Computed values

At the HSE06 + SOC level, free carriers (electrons) in TiGaSbO$_{6}$ [P4$_{2}$nm] shows a Seebeck coefficient (1e+18 cm⁻³ doping, 600 K) of -609 uV/K, a Seebeck coefficient (1e+19 cm⁻³ doping, 600 K) of -411 uV/K, a Seebeck coefficient (1e+20 cm⁻³ doping, 600 K) of -222 uV/K and a Seebeck coefficient (1e+21 cm⁻³ doping, 600 K) of -90 uV/K.
According to HSE06 + SOC, holes in PdPS [Pbcn] has a Seebeck coefficient (1e+18 cm⁻³ doping, 600 K) of 779 uV/K, a Seebeck coefficient (1e+19 cm⁻³ doping, 600 K) of 581 uV/K, a Seebeck coefficient (1e+20 cm⁻³ doping, 600 K) of 382 uV/K and a Seebeck coefficient (1e+21 cm⁻³ doping, 600 K) of 181 uV/K.
At the HSE06 + SOC level, electrons in SnS2 [R-3m] shows a Seebeck coefficient (1e+18 cm⁻³ doping, 600 K) of -632 uV/K, a Seebeck coefficient (1e+19 cm⁻³ doping, 600 K) of -434 uV/K, a Seebeck coefficient (1e+20 cm⁻³ doping, 600 K) of -241 uV/K and a Seebeck coefficient (1e+21 cm⁻³ doping, 600 K) of -86 uV/K.
At the HSE06 + SOC level, holes in mullite-type PbAlO$_{4}$B shows a Seebeck coefficient (1e+18 cm⁻³ doping, 600 K) of 618 uV/K, a Seebeck coefficient (1e+19 cm⁻³ doping, 600 K) of 420 uV/K, a Seebeck coefficient (1e+20 cm⁻³ doping, 600 K) of 228 uV/K and a Seebeck coefficient (1e+21 cm⁻³ doping, 600 K) of 76 uV/K.
At the r²SCAN + SOC level, electrons in WMoSe4 [P-6m2] (remark: The undoped crystal's own electrons and holes change the coefficient by 10 μV/K or more up to 10¹⁸ per cm³ at 900 K, and the second set's often at heavier doping and lower temperature too. Those values hang on the gap, and on giving electrons and holes the same relaxation time. r2SCAN usually makes a gap too narrow. HSE06 gives these bands a gap of 1.27 eV) shows a Seebeck coefficient (1e+18 cm⁻³ doping, 600 K) of -698 uV/K, a Seebeck coefficient (1e+19 cm⁻³ doping, 600 K) of -500 uV/K, a Seebeck coefficient (1e+20 cm⁻³ doping, 600 K) of -305 uV/K and a Seebeck coefficient (1e+21 cm⁻³ doping, 600 K) of -126 uV/K.
According to HSE06 + SOC, free carriers (electrons) in Cd$_{4}$Te$_{3}$Se [P$\bar{4}$3m] has a Seebeck coefficient (1e+18 cm⁻³ doping, 600 K) of -295 uV/K and a Seebeck coefficient (1e+19 cm⁻³ doping, 600 K) of -126 uV/K.
At the r²SCAN + SOC level, free carriers (electrons) in Ba$_{3}$Si$_{6}$O$_{12}$N$_{2}$ [P$\bar{3}$] shows a Seebeck coefficient (1e+18 cm⁻³ doping, 600 K) of -499 uV/K, a Seebeck coefficient (1e+19 cm⁻³ doping, 600 K) of -304 uV/K and a Seebeck coefficient (1e+20 cm⁻³ doping, 600 K) of -129 uV/K.
At the HSE06 + SOC level, electrons in karrooite (MgTi2O5) [Cmcm] shows a Seebeck coefficient (1e+18 cm⁻³ doping, 600 K) of -730 uV/K, a Seebeck coefficient (1e+19 cm⁻³ doping, 600 K) of -532 uV/K, a Seebeck coefficient (1e+20 cm⁻³ doping, 600 K) of -334 uV/K and a Seebeck coefficient (1e+21 cm⁻³ doping, 600 K) of -141 uV/K.
According to HSE06 + SOC, holes in GaAgLa$_{2}$S$_{5}$ [Cmc2$_{1}$] has a Seebeck coefficient (1e+18 cm⁻³ doping, 600 K) of 766 uV/K, a Seebeck coefficient (1e+19 cm⁻³ doping, 600 K) of 568 uV/K, a Seebeck coefficient (1e+20 cm⁻³ doping, 600 K) of 370 uV/K and a Seebeck coefficient (1e+21 cm⁻³ doping, 600 K) of 180 uV/K.
At the HSE06 + SOC level, free carriers (electrons) in Td-WTe$_{2}$ shows a Seebeck coefficient (1e+18 cm⁻³ doping, 600 K) of -30 uV/K, a Seebeck coefficient (1e+19 cm⁻³ doping, 600 K) of -36 uV/K, a Seebeck coefficient (1e+20 cm⁻³ doping, 600 K) of -79 uV/K and a Seebeck coefficient (1e+21 cm⁻³ doping, 600 K) of -46 uV/K.
According to HSE06 + SOC, free carriers (electrons) in NbCuS$_{3}$ [Pnma] has a Seebeck coefficient (1e+18 cm⁻³ doping, 600 K) of -716 uV/K, a Seebeck coefficient (1e+19 cm⁻³ doping, 600 K) of -519 uV/K, a Seebeck coefficient (1e+20 cm⁻³ doping, 600 K) of -321 uV/K and a Seebeck coefficient (1e+21 cm⁻³ doping, 600 K) of -131 uV/K.
According to HSE06 + SOC, free carriers (electrons) in LaCa$_{3}$P$_{2}$N [Immm] has a Seebeck coefficient (1e+18 cm⁻³ doping, 600 K) of -484 uV/K, a Seebeck coefficient (1e+19 cm⁻³ doping, 600 K) of -289 uV/K and a Seebeck coefficient (1e+20 cm⁻³ doping, 600 K) of -117 uV/K.
At the r²SCAN + SOC level, electrons in LiYCu2P2 [P-3m1] (remark: The undoped crystal's own electrons and holes change the coefficient by 10 μV/K or more up to 10²⁰ per cm³ at 300 K, up to 10²¹ at 600 K and up to 10²¹ at 900 K, and the second set's often at heavier doping and lower temperature too. Those values hang on the overlap, and on giving electrons and holes the same relaxation time. r2SCAN can close a real gap. HSE06 gives these bands no gap) shows a Seebeck coefficient (1e+18 cm⁻³ doping, 600 K) of -13 uV/K, a Seebeck coefficient (1e+19 cm⁻³ doping, 600 K) of -13 uV/K, a Seebeck coefficient (1e+20 cm⁻³ doping, 600 K) of -15 uV/K and a Seebeck coefficient (1e+21 cm⁻³ doping, 600 K) of -24 uV/K.
At the r²SCAN + SOC level, holes in beta-HgAg$_{2}$I$_{4}$ shows a Seebeck coefficient (1e+18 cm⁻³ doping, 600 K) of 621 uV/K, a Seebeck coefficient (1e+19 cm⁻³ doping, 600 K) of 423 uV/K, a Seebeck coefficient (1e+20 cm⁻³ doping, 600 K) of 234 uV/K and a Seebeck coefficient (1e+21 cm⁻³ doping, 600 K) of 85 uV/K.
According to r²SCAN + SOC, holes in BaSrBiSbO6 [R3] has a Seebeck coefficient (1e+18 cm⁻³ doping, 600 K) of 723 uV/K, a Seebeck coefficient (1e+19 cm⁻³ doping, 600 K) of 525 uV/K, a Seebeck coefficient (1e+20 cm⁻³ doping, 600 K) of 327 uV/K and a Seebeck coefficient (1e+21 cm⁻³ doping, 600 K) of 132 uV/K.
At the HSE06 + SOC level, free carriers (electrons) in Al$_{2}$MgCl$_{8}$ [C2/c] shows a Seebeck coefficient (1e+18 cm⁻³ doping, 600 K) of -482 uV/K, a Seebeck coefficient (1e+19 cm⁻³ doping, 600 K) of -287 uV/K and a Seebeck coefficient (1e+20 cm⁻³ doping, 600 K) of -117 uV/K.